La3P2 in C2/m
functional: DFT-HSE06
calculated band gap: 0.0 eV

Mg2CoZn3 in R-3m
functional: optB86b-vdW
E_f: -0.2 eV atom⁻¹